{"compound": "Pt3Si2", "space_group": "Cmcm", "method": "DFT (r2SCAN)", "hyperbolic bandwidth [eV]": 0.00, "⟨ε2^inter⟩ (800–2500 nm)": 21}
{"compound": "K5Li2NdF10", "space_group": "Pnma, No. 62", "method": "DFT (r2SCAN)", "remark": "4f levels left out", "calculated minimum direct band gap [eV]": 7.51}
{"compound": "LaYMn2Si4", "space_group": "Pm", "method": "DFT (r2SCAN)", "C46 [GPa]": 3.7}
{"compound": "CaLaZnSi3", "space_group": "Fmmm, No. 69", "method": "DFT (r2SCAN)", "Ca 3d projected DOS at the Fermi level (states/eV per Ca atom)": 0.40, "La 5d projected DOS at the Fermi level (states/eV per La atom)": 0.56, "La 4f projected DOS at the Fermi level (states/eV per La atom)": 0.11, "Zn 3d projected DOS at the Fermi level (states/eV per Zn atom)": 0.012, "Si 3p projected DOS at the Fermi level (states/eV per Si atom)": 0.16}
{"compound": "SrCaMgGa", "space_group": "F-43m, No. 216", "method": "DFT (r2SCAN)", "shortest Ca–Mg bond length [Å]": 3.37, "shortest Sr–Ga bond length [Å]": 3.37}
{"compound": "scheelite ZrGeO4", "method": "DFT (r2SCAN)", "electron DOS mass mde [m₀]": 3.9, "Nc at room temperature [cm⁻³]": 1.9e+20, "splitting between the lowest and second-lowest conduction bands [eV]": 0.35, "hole effective mass mp* [m₀]": 3.3, "density-of-states mass md* for holes [m₀]": 9.2, "hole effective density of states (Nv) at room temperature [cm⁻³]": 7e+20}
{"compound": "Ca2Mg(CO3)3", "space_group": "P31c, No. 159", "method": "DFT (r2SCAN)", "incompressibility [GPa]": 92}
{"compound": "Gd3CuSiS7", "space_group": "P63, No. 173", "method": "DFT (r2SCAN)", "volume magnetization μ0M [T]": 0.33}
{"compound": "C2H6CsF2Ga", "space_group": "C2/c, No. 15", "method": "r2SCAN+rVV10", "C46 [GPa]": -0.4}
{"compound": "Ag3AsS4", "space_group": "P-43n, No. 218", "method": "DFT (r2SCAN)", "theoretical density [g cm⁻³]": 5.05}
{"compound": "Sr2CoCuSn4", "space_group": "Amm2", "method": "DFT (r2SCAN)", "free-carrier plasma frequency [eV]": 2.45, "root-mean-square Fermi velocity [×10⁵ m/s]": 3.80, "bulk resistivity × electron mean free path [×10⁻¹⁶ Ω m²]": 33.8, "minimum plasma frequency [eV]": 1.37, "highest plasma frequency ωp in any direction [eV]": 2.98, "product of bulk resistivity and mean free path (ρ0λ) along the optimal axis [×10⁻¹⁶ Ω m²]": 23.1}
{"compound": "Cr3Mn5", "space_group": "Cmmm, No. 65", "method": "DFT (r2SCAN)", "volume magnetization μ0M [T]": 0.14, "degree of spin polarisation at the Fermi energy [%]": 22}
{"compound": "AgTe3", "space_group": "I4/mmm, No. 139", "method": "r2SCAN+rVV10", "ΔHf [eV atom⁻¹]": 0.01}
{"compound": "VFe2Zn", "space_group": "Fm-3m, No. 225", "method": "DFT (r2SCAN)", "shortest Fe–Zn bond length [Å]": 2.54, "shortest V–Fe bond length [Å]": 2.54}
{"compound": "C18H18Cl2N2O2", "space_group": "P-1, No. 2", "method": "r2SCAN + SOC", "magnitude of the valence-band spin splitting [meV]": 0.00, "valence-band spin-splitting strength αv [eV Å]": 0.00, "conduction band spin-splitting energy [meV]": 0.00, "spin-splitting strength α in the conduction band [eV Å]": 0.00}
{"compound": "Na2CePaSe4", "space_group": "P2/m, No. 10", "method": "r2SCAN+rVV10", "average QTAIM charge of Na [e]": 0.86, "average QTAIM charge of Ce [e]": 1.73, "average QTAIM charge of Pa [e]": 1.93, "average QTAIM charge of Se [e]": -1.34}
{"compound": "BaGa(PO4)2", "space_group": "P-3, No. 147", "method": "DFT (r2SCAN)", "shortest P–O bond length [Å]": 1.53, "shortest Ga–O bond length [Å]": 1.95, "shortest Ba–O bond length [Å]": 2.92}
{"compound": "K2ZrS4", "space_group": "Pbca, No. 61", "method": "r2SCAN+rVV10", "nearest-neighbour S–S distance [Å]": 2.11, "shortest Zr–S bond length [Å]": 2.51, "shortest K–S bond length [Å]": 3.05}
{"compound": "MnCo2Zn", "space_group": "Imm2, No. 44", "method": "DFT (r2SCAN)", "avg. Bader vol. (Mn) [Å^3]": 11.4, "avg. Bader vol. (Co) [Å^3]": 12.6, "avg. Bader vol. (Zn) [Å^3]": 12.4}
{"compound": "Sr3InGa3", "space_group": "C2/m, No. 12", "method": "DFT (r2SCAN)", "density of states at the Fermi level [per eV per atom]": 0.55}
{"compound": "CaIr2Zn9", "space_group": "I41/amd, No. 141", "method": "DFT (r2SCAN)", "real part of the relative permittivity at 633 nm": -8.3, "imaginary permittivity ε″ at 633 nm": 17}
{"compound": "Fe3Zn", "space_group": "Cmmm", "method": "DFT (r2SCAN)", "resistivity–mean free path product along the worst axis [×10⁻¹⁶ Ω m²]": 81.7}
{"compound": "SmTe2", "space_group": "P4/nmm, No. 129", "method": "r2SCAN+rVV10", "elastic shear modulus [GPa]": 28.7, "Young's modulus [GPa]": 74.9, "Poisson ratio": 0.30, "theoretical density [g cm⁻³]": 7.53, "B [GPa]": 63.6, "universal anisotropy index A^U": 0.44}
{"compound": "Ti4GaC2Se", "space_group": "P-6m2, No. 187", "method": "DFT (r2SCAN)", "free-carrier plasma frequency [eV]": 3.04, "root-mean-square Fermi velocity [×10⁵ m/s]": 4.26, "bulk resistivity × electron mean free path [×10⁻¹⁶ Ω m²]": 23.3, "minimum plasma frequency [eV]": 2.30, "highest plasma frequency ωp in any direction [eV]": 3.35, "product of bulk resistivity and mean free path (ρ0λ) along the optimal axis [×10⁻¹⁶ Ω m²]": 19.1}
{"compound": "Na2Cu2(P2O7)F2", "space_group": "C2/c", "method": "DFT (r2SCAN)", "c-axis hole effective mass [m₀]": 3.8, "effective mass of holes in the b direction [m₀]": 7.3}
{"compound": "BaMgB2O5", "space_group": "C2, No. 5", "method": "DFT (r2SCAN)", "me* (28° from c*) [m₀]": 0.46, "electron mass 2° off the [10−1] direction [m₀]": 0.58, "electron effective mass along the b axis [m₀]": 0.59}
{"compound": "AuZn6Ga12", "space_group": "R-3, No. 148", "method": "DFT (r2SCAN)", "imaginary part of the interband dielectric function at 3 eV": 12, "imaginary part of the interband dielectric function at 5 eV": 3.1}
{"compound": "BaLaNi2As2", "space_group": "P-3m1, No. 164", "method": "DFT (r2SCAN)", "average QTAIM charge of Ba [e]": 1.25, "average QTAIM charge of La [e]": 1.58, "average QTAIM charge of Ni [e]": -0.30, "average QTAIM charge of As [e]": -1.12}
{"compound": "Fe3SnGe", "space_group": "R-3m, No. 166", "method": "DFT (r2SCAN)", "C11 [GPa]": 202, "C12 [GPa]": 70.6, "C13 [GPa]": 31.8, "C33 [GPa]": 179, "C44 [GPa]": 34.5, "C14 [GPa]": -15.5}
{"compound": "ScNi6Si4", "space_group": "P-6m2, No. 187", "method": "DFT (r2SCAN)", "elastic shear modulus [GPa]": 78.5, "Young's modulus [GPa]": 207, "Poisson ratio": 0.32, "theoretical density [g cm⁻³]": 6.39, "B [GPa]": 192, "universal anisotropy index A^U": 0.11}
{"compound": "Y2Fe2Si2C", "space_group": "C2/m, No. 12", "method": "DFT (r2SCAN)", "shortest Fe–C bond length [Å]": 1.79, "shortest Fe–Si bond length [Å]": 2.30, "shortest Y–C bond length [Å]": 2.58}
{"compound": "Zr3Co6Ge2", "space_group": "Im-3m", "method": "DFT (r2SCAN)", "average QTAIM charge of Zr [e]": 1.31, "average QTAIM charge of Co [e]": -0.39, "average QTAIM charge of Ge [e]": -0.79}